DFT results

methyl-functionalized amorphous SiO$_2$ (model of SiOCH) with 2.8 Si-CH$_3$/nm² and 1.4 OH/nm², Co(CO)3(NO) adsorbed on a full inhibitor layer of (dimethylamino)trimethylsilane (bound by SiMe3(NMe2) + H* → SiC3H9* + C2H7N; 0.7 per nm²), A = 1.45 nm² per cell by transition-state theory on HSE06-D3(BJ)//r2SCAN+rVV10 (remark: not checked against measurements; its electronic state is in doubt; one patch of a glass that a learned potential made; the slab may have a lower form; with estimated vibrations) -> E$_a$(molecular desorption, 250 °C) in the Arrhenius rate law 0.46 eV, log10 k$_{des}$ (k$_{des}$ in s⁻¹) for desorption of the intact molecule at 150 °C 11.2, log10 k$_{des}$ (k$_{des}$ in s⁻¹) for desorption of the intact molecule at 250 °C 12.3, log10 k$_{des}$ (k$_{des}$ in s⁻¹) for desorption of the intact molecule at 350 °C 13.0
bare NiSi(010), in the setting Pnma, whose b is the shortest axis, MoO2Cl2 adsorbed on a full inhibitor layer of aniline (bound by aniline → C6H6N* + H*; 2.7 per nm²), less one molecule per cell,, 1.13 nm² cell by transition-state theory on optB88-vdW//r2SCAN+rVV10 (remark: not checked against measurements; the slab has a lower form; with estimated vibrations) -> E$_a$(molecular desorption, 400 °C) in the Arrhenius rate law 2.45 eV, log10 k$_{des}$ (k$_{des}$ in s⁻¹) for desorption of the intact molecule at 250 °C -5.4, log10 k$_{des}$ (k$_{des}$ in s⁻¹) for desorption of the intact molecule at 400 °C -0.1, log10 k$_{des}$ (k$_{des}$ in s⁻¹) for desorption of the intact molecule at 550 °C 3.2
a-HfO$_2$ with a surface OH coverage of 6.7 per nm², tetrakis(dimethylamido)hafnium adsorbed on a full inhibitor layer of dichlorodimethylsilane (bound by SiMe2Cl2 + H* → SiC2H6Cl* + HCl; 3.3 per nm²), less one molecule per cell,, A = 1.19 nm² per cell by transition-state theory on HSE06-D3(BJ)//r2SCAN+rVV10 (remark: not checked against measurements; one patch of a glass that a learned potential made; with estimated vibrations) -> E$_a$(molecular desorption, 250 °C) in the Arrhenius rate law 0.76 eV, log10 k$_{des}$ (k$_{des}$ in s⁻¹) for desorption of the intact molecule at 150 °C 10.0, log10 k$_{des}$ (k$_{des}$ in s⁻¹) for desorption of the intact molecule at 250 °C 11.8, log10 k$_{des}$ (k$_{des}$ in s⁻¹) for desorption of the intact molecule at 350 °C 12.9
clean TiN(100), Mo(CO)6 adsorbed on a full inhibitor layer of methanesulfonic acid (bound by MeSO3H → CH3SO3* + ½ H2; 5.6 per nm²), less one molecule per cell,, A = 1.78 nm² per cell by transition-state theory on optB88-vdW//r2SCAN+rVV10 (remark: not checked against measurements; with estimated vibrations) -> E$_a$(molecular desorption, 250 °C) in the Arrhenius rate law 0.88 eV, log10 k$_{des}$ (k$_{des}$ in s⁻¹) for desorption of the intact molecule at 150 °C 6.0, log10 k$_{des}$ (k$_{des}$ in s⁻¹) for desorption of the intact molecule at 250 °C 8.0, log10 k$_{des}$ (k$_{des}$ in s⁻¹) for desorption of the intact molecule at 350 °C 9.3
bare CoSi$_2$(111) slab with a Si-Co-Si top trilayer, MoO2Cl2 adsorbed on a full inhibitor layer of aniline (bound by aniline → C6H6N* + H*; 3.6 per nm²), less one molecule per cell,, A = 1.10 nm² per cell by transition-state theory on rev-vdW-DF2//r2SCAN+rVV10 (remark: not checked against measurements; with estimated vibrations) -> E$_a$(molecular desorption, 400 °C) in the Arrhenius rate law 2.21 eV, log10 k$_{des}$ (k$_{des}$ in s⁻¹) for desorption of the intact molecule at 250 °C -2.1, log10 k$_{des}$ (k$_{des}$ in s⁻¹) for desorption of the intact molecule at 400 °C 2.7, log10 k$_{des}$ (k$_{des}$ in s⁻¹) for desorption of the intact molecule at 550 °C 5.7
O-precovered W(110) (θ = 0.5 ML, threefold hollows, 2×1 structure), bis(ethylcyclopentadienyl)ruthenium adsorbed on a full inhibitor layer of butanethiol (bound by BuSH → C4H9S* + ½ H2; 5.3 per nm²), A = 1.70 nm² per cell by transition-state theory on optB88-vdW//r2SCAN+rVV10 (remark: not checked against measurements; with estimated vibrations) -> E$_a$(molecular desorption, 250 °C) in the Arrhenius rate law 0.70 eV, log10 k$_{des}$ (k$_{des}$ in s⁻¹) for desorption of the intact molecule at 150 °C 9.8, log10 k$_{des}$ (k$_{des}$ in s⁻¹) for desorption of the intact molecule at 250 °C 11.5, log10 k$_{des}$ (k$_{des}$ in s⁻¹) for desorption of the intact molecule at 350 °C 12.5
bare Mo(110) slab, MoCl5 adsorbed on a full inhibitor layer of iodoethane (bound by EtI → C2H5* + I*; 2.6 per nm²), less one molecule per cell,, A = 1.54 nm² per cell by transition-state theory on r2SCAN+rVV10 (remark: not checked against measurements; the inhibitors move aside, over an unknown barrier; with estimated vibrations) -> E$_a$(molecular desorption, 400 °C) in the Arrhenius rate law 5.00 eV, log10(ν$_{des}$ / s⁻¹) for desorption of the intact molecule at 400 °C 18.1, log10 k$_{des}$ (k$_{des}$ in s⁻¹) for desorption of the intact molecule at 250 °C -30.1, log10 k$_{des}$ (k$_{des}$ in s⁻¹) for desorption of the intact molecule at 400 °C -19.3, log10 k$_{des}$ (k$_{des}$ in s⁻¹) for desorption of the intact molecule at 550 °C -12.5
wurtzite CoO(0001) with 5.7 bridging OH per nm² (a model of cobalt's native oxide), MoO2Cl2 adsorbed on a full inhibitor layer of acetylacetone (enol) (bound by Hacac + OH* → C5H7O2* + H2O; 2.8 per nm²), 1.40 nm² cell by transition-state theory on HSE06-D3(BJ)//r2SCAN+rVV10 (remark: not checked against measurements; with estimated vibrations) -> E$_a$(molecular desorption, 400 °C) in the Arrhenius rate law 2.38 eV, log10 k$_{des}$ (k$_{des}$ in s⁻¹) for desorption of the intact molecule at 250 °C -5.2, log10 k$_{des}$ (k$_{des}$ in s⁻¹) for desorption of the intact molecule at 400 °C -0.1, log10 k$_{des}$ (k$_{des}$ in s⁻¹) for desorption of the intact molecule at 550 °C 3.1
bare Ru(0001) slab, HfCl4 adsorbed on a full inhibitor layer of acetone (bound by acetone → C3H5O* + ½ H2; 4.4 per nm²), A = 1.57 nm² per cell by transition-state theory on optB88-vdW//r2SCAN+rVV10 (remark: not checked against measurements; it binds more strongly between the inhibitors; rates may be too high at low temperature; the inhibitors move aside, over an unknown barrier; with estimated vibrations) -> E$_a$(molecular desorption, 250 °C) in the Arrhenius rate law 0.75 eV, log10 k$_{des}$ (k$_{des}$ in s⁻¹) for desorption of the intact molecule at 150 °C 8.7, log10 k$_{des}$ (k$_{des}$ in s⁻¹) for desorption of the intact molecule at 250 °C 10.4, log10 k$_{des}$ (k$_{des}$ in s⁻¹) for desorption of the intact molecule at 350 °C 11.5
bare Co(0001) slab, bis(tert-butylimido)bis(dimethylamido)molybdenum adsorbed, A = 1.47 nm² per cell by transition-state theory on r2SCAN+rVV10 -> E$_a$(molecular desorption, 250 °C) in the Arrhenius rate law 2.80 eV, log10(ν$_{des}$ / s⁻¹) for desorption of the intact molecule at 250 °C 23.2, log10 k$_{des}$ (k$_{des}$ in s⁻¹) for desorption of the intact molecule at 150 °C -10.2, log10 k$_{des}$ (k$_{des}$ in s⁻¹) for desorption of the intact molecule at 250 °C -3.8, log10 k$_{des}$ (k$_{des}$ in s⁻¹) for desorption of the intact molecule at 350 °C 0.5, log10 k$_{des}$ (k$_{des}$ in s⁻¹) for desorption of the intact molecule at 450 °C 3.6
amorphous WO3 with 4.1 OH per nm² (a model of tungsten's native oxide), carrying the product of O-H* + Ru(EtCp)(NC4H4) → O-Ru(EtCp)* + pyrrole, H2 adsorbed, A = 1.46 nm² per cell by transition-state theory on r2SCAN+rVV10 (remark: not checked against measurements; includes a rearrangement of the surface; one patch of a glass that a learned potential made; the reference surface relaxed to a lower form) -> E$_a$(molecular desorption, 250 °C) in the Arrhenius rate law 0.36 eV, log10(ν$_{des}$ / s⁻¹) for desorption of the intact molecule at 250 °C 15.3, log10 k$_{des}$ (k$_{des}$ in s⁻¹) for desorption of the intact molecule at 150 °C 10.9, log10 k$_{des}$ (k$_{des}$ in s⁻¹) for desorption of the intact molecule at 250 °C 11.8, log10 k$_{des}$ (k$_{des}$ in s⁻¹) for desorption of the intact molecule at 350 °C 12.3, log10 k$_{des}$ (k$_{des}$ in s⁻¹) for desorption of the intact molecule at 450 °C 12.7
amorphous MoO$_3$ surface bearing 4.1 OH groups per square nanometer, a model of the native oxide on Mo metal, tricarbonyl(trimethylenemethane)ruthenium adsorbed on a full inhibitor layer of aniline (bound by aniline + OH* → C6H6N* + H2O; 2.7 per nm²), less one molecule per cell,, A = 1.46 nm² per cell by transition-state theory on r2SCAN+rVV10 (remark: not checked against measurements; one patch of a glass that a learned potential made; with estimated vibrations) -> E$_a$(molecular desorption, 250 °C) in the Arrhenius rate law 0.88 eV, log10(ν$_{des}$ / s⁻¹) for desorption of the intact molecule at 250 °C 17.6, log10 k$_{des}$ (k$_{des}$ in s⁻¹) for desorption of the intact molecule at 150 °C 7.0, log10 k$_{des}$ (k$_{des}$ in s⁻¹) for desorption of the intact molecule at 250 °C 9.1, log10 k$_{des}$ (k$_{des}$ in s⁻¹) for desorption of the intact molecule at 350 °C 10.4
dimerized Si(100)-(2×1) slab bearing one OH per dimer along one side of the row and one H per dimer along the other, methoxo(methyl)bis(methylcyclopentadienyl)hafnium adsorbed, A = 1.18 nm² per cell by transition-state theory on r2SCAN+rVV10 (remark: not checked against measurements) -> E$_a$(molecular desorption, 250 °C) in the Arrhenius rate law 0.96 eV, log10(ν$_{des}$ / s⁻¹) for desorption of the intact molecule at 250 °C 20.2, log10 k$_{des}$ (k$_{des}$ in s⁻¹) for desorption of the intact molecule at 150 °C 8.7, log10 k$_{des}$ (k$_{des}$ in s⁻¹) for desorption of the intact molecule at 250 °C 10.9, log10 k$_{des}$ (k$_{des}$ in s⁻¹) for desorption of the intact molecule at 350 °C 12.4
amorphous Ta$_2$O$_5$ carrying chemisorbed O-Ru(EtCp)* (from Ru(EtCp)(dmpd) + O-H*, Hdmpd eliminated), 4.7 OH per nm², H2 adsorbed, A = 1.27 nm² per cell by transition-state theory on optB88-vdW//r2SCAN+rVV10 (remark: not checked against measurements; a bond of the adsorbed molecule is much longer than in the gas; one patch of a glass that a learned potential made; the precursor's own reaction is doubtful; the slab has a lower form) -> E$_a$(molecular desorption, 250 °C) in the Arrhenius rate law 0.29 eV, log10 k$_{des}$ (k$_{des}$ in s⁻¹) for desorption of the intact molecule at 150 °C 12.0, log10 k$_{des}$ (k$_{des}$ in s⁻¹) for desorption of the intact molecule at 250 °C 12.7
bare Pt(111) slab, H2O adsorbed on a full inhibitor layer of bis(dimethylamino)dimethylsilane (bound by SiMe2(NMe2)2 → SiC6H17N2* + ½ H2; 1.2 per nm²), A = 1.67 nm² per cell by transition-state theory on rev-vdW-DF2//r2SCAN+rVV10 (remark: r2SCAN+rVV10 missed its lab check on layers' densities and losses) -> E$_a$(molecular desorption, 250 °C) in the Arrhenius rate law 0.37 eV, log10 k$_{des}$ (k$_{des}$ in s⁻¹) for desorption of the intact molecule at 150 °C 9.7, log10 k$_{des}$ (k$_{des}$ in s⁻¹) for desorption of the intact molecule at 250 °C 10.6, log10 k$_{des}$ (k$_{des}$ in s⁻¹) for desorption of the intact molecule at 350 °C 11.1, log10 k$_{des}$ (k$_{des}$ in s⁻¹) for desorption of the intact molecule at 450 °C 11.5
bare cubic TaN(100), distorted, MoCl5 adsorbed on a full inhibitor layer of (dimethylamino)trimethylsilane (bound by SiMe3(NMe2) → SiC5H14N* + ½ H2; 1.9 per nm²), less one molecule per cell,, A = 1.54 nm² per cell by transition-state theory on optB88-vdW//r2SCAN+rVV10 (remark: not checked against measurements; its electronic state is in doubt; the ideal slab's distortion is peculiar to this cell; with estimated vibrations) -> E$_a$(molecular desorption, 400 °C) in the Arrhenius rate law 6.96 eV, log10 k$_{des}$ (k$_{des}$ in s⁻¹) for desorption of the intact molecule at 250 °C -47.5, log10 k$_{des}$ (k$_{des}$ in s⁻¹) for desorption of the intact molecule at 400 °C -32.5, log10 k$_{des}$ (k$_{des}$ in s⁻¹) for desorption of the intact molecule at 550 °C -23.0
hydroxylated monoclinic ZrO2(-111), with 4.5 bridging OH per nm², carrying the product of Ru(chd)(CO)3 → Ru(chd)(CO)2* + CO, H2 adsorbed, A = 1.33 nm² per cell by transition-state theory on ωB97M-V//r2SCAN+rVV10 (remark: not checked against measurements) -> E$_a$(molecular desorption, 250 °C) in the Arrhenius rate law 0.04 eV, log10 k$_{des}$ (k$_{des}$ in s⁻¹) for desorption of the intact molecule at 150 °C 12.6, log10 k$_{des}$ (k$_{des}$ in s⁻¹) for desorption of the intact molecule at 250 °C 12.8, log10 k$_{des}$ (k$_{des}$ in s⁻¹) for desorption of the intact molecule at 350 °C 12.8, log10 k$_{des}$ (k$_{des}$ in s⁻¹) for desorption of the intact molecule at 450 °C 12.8
unpassivated a-Al$_2$O$_3$ slab without adsorbates, bis(cyclopentadienyl)ruthenium adsorbed, A = 1.11 nm² per cell by transition-state theory on optB88-vdW//r2SCAN+rVV10 (remark: not checked against measurements; includes a rearrangement of the surface; one patch of a glass that a learned potential made) -> E$_a$(molecular desorption, 250 °C) in the Arrhenius rate law 1.25 eV, log10 k$_{des}$ (k$_{des}$ in s⁻¹) for desorption of the intact molecule at 150 °C 2.3, log10 k$_{des}$ (k$_{des}$ in s⁻¹) for desorption of the intact molecule at 250 °C 5.2, log10 k$_{des}$ (k$_{des}$ in s⁻¹) for desorption of the intact molecule at 350 °C 7.1, log10 k$_{des}$ (k$_{des}$ in s⁻¹) for desorption of the intact molecule at 450 °C 8.5
clean C54-TiSi$_2$(001), H2O adsorbed on a full inhibitor layer of acetic acid (bound by AcOH → C2H3O2* + H*; 3.2 per nm²), A = 1.57 nm² per cell by transition-state theory on r2SCAN+rVV10 (remark: this method missed its lab check on layers' densities and losses; includes a rearrangement of the surface; the slab has a lower form) -> E$_a$(molecular desorption, 250 °C) in the Arrhenius rate law 0.75 eV, log10(ν$_{des}$ / s⁻¹) for desorption of the intact molecule at 250 °C 16.4, log10 k$_{des}$ (k$_{des}$ in s⁻¹) for desorption of the intact molecule at 150 °C 7.4, log10 k$_{des}$ (k$_{des}$ in s⁻¹) for desorption of the intact molecule at 250 °C 9.1, log10 k$_{des}$ (k$_{des}$ in s⁻¹) for desorption of the intact molecule at 350 °C 10.3, log10 k$_{des}$ (k$_{des}$ in s⁻¹) for desorption of the intact molecule at 450 °C 11.1
bare Cu(111) slab, bis(ethylcyclopentadienyl)ruthenium adsorbed on a full inhibitor layer of 1,3-diisopropylimidazol-2-ylidene (bound by IiPr → IiPr*; 1.3 per nm²), A = 1.48 nm² per cell by transition-state theory on optB88-vdW//r2SCAN+rVV10 (remark: not checked against measurements; with estimated vibrations) -> E$_a$(molecular desorption, 250 °C) in the Arrhenius rate law 0.87 eV, log10 k$_{des}$ (k$_{des}$ in s⁻¹) for desorption of the intact molecule at 150 °C 7.8, log10 k$_{des}$ (k$_{des}$ in s⁻¹) for desorption of the intact molecule at 250 °C 9.8, log10 k$_{des}$ (k$_{des}$ in s⁻¹) for desorption of the intact molecule at 350 °C 11.2
bare Ir(111), MoCl5 adsorbed on a full inhibitor layer of (dimethylamino)trimethylsilane (bound by SiMe3(NMe2) → SiC5H14N* + ½ H2; 1.9 per nm²), less one molecule per cell,, 1.59 nm² cell by transition-state theory on rev-vdW-DF2//r2SCAN+rVV10 (remark: not checked against measurements; with estimated vibrations) -> E$_a$(molecular desorption, 400 °C) in the Arrhenius rate law 3.61 eV, log10 k$_{des}$ (k$_{des}$ in s⁻¹) for desorption of the intact molecule at 250 °C -15.7, log10 k$_{des}$ (k$_{des}$ in s⁻¹) for desorption of the intact molecule at 400 °C -7.9, log10 k$_{des}$ (k$_{des}$ in s⁻¹) for desorption of the intact molecule at 550 °C -3.0
disordered RuO$_2$ layer on Ru(0001), with 3.8 OH per nm² (a model of ruthenium's native oxide), HfCl4 adsorbed on a full inhibitor layer of 3-hexyne (bound by hexyne → C6H10*; 0.6 per nm²), A = 1.57 nm² per cell by transition-state theory on r2SCAN+rVV10 (remark: not checked against measurements; one patch of a glass that a learned potential made; with estimated vibrations) -> E$_a$(molecular desorption, 250 °C) in the Arrhenius rate law 2.72 eV, log10(ν$_{des}$ / s⁻¹) for desorption of the intact molecule at 250 °C 18.7, log10 k$_{des}$ (k$_{des}$ in s⁻¹) for desorption of the intact molecule at 150 °C -13.7, log10 k$_{des}$ (k$_{des}$ in s⁻¹) for desorption of the intact molecule at 250 °C -7.5, log10 k$_{des}$ (k$_{des}$ in s⁻¹) for desorption of the intact molecule at 350 °C -3.3
Si$_{0.5}$Ge$_{0.5}$(100) with OH on the Si end and H on the Ge end of each dimer, placed on alternate sides of the row, Mo(CO)6 adsorbed, A = 1.22 nm² per cell by transition-state theory on r2SCAN+rVV10 (remark: not checked against measurements; one random arrangement of the alloy) -> E$_a$(molecular desorption, 250 °C) in the Arrhenius rate law 0.51 eV, log10(ν$_{des}$ / s⁻¹) for desorption of the intact molecule at 250 °C 17.0, log10 k$_{des}$ (k$_{des}$ in s⁻¹) for desorption of the intact molecule at 150 °C 10.9, log10 k$_{des}$ (k$_{des}$ in s⁻¹) for desorption of the intact molecule at 250 °C 12.1, log10 k$_{des}$ (k$_{des}$ in s⁻¹) for desorption of the intact molecule at 350 °C 12.8
amorphous Si$_2$N$_2$O functionalized with NH$_2$ at 1.7/nm², OH at 3.4/nm² and NH at 3.4/nm², bis(ethylbenzene)molybdenum adsorbed, A = 1.18 nm² per cell by transition-state theory on r2SCAN+rVV10 (remark: not checked against measurements; one patch of a glass that a learned potential made; the slab has a lower form) -> E$_a$(molecular desorption, 250 °C) in the Arrhenius rate law 0.84 eV, log10(ν$_{des}$ / s⁻¹) for desorption of the intact molecule at 250 °C 18.0, log10 k$_{des}$ (k$_{des}$ in s⁻¹) for desorption of the intact molecule at 150 °C 7.9, log10 k$_{des}$ (k$_{des}$ in s⁻¹) for desorption of the intact molecule at 250 °C 9.9, log10 k$_{des}$ (k$_{des}$ in s⁻¹) for desorption of the intact molecule at 350 °C 11.2, log10 k$_{des}$ (k$_{des}$ in s⁻¹) for desorption of the intact molecule at 450 °C 12.1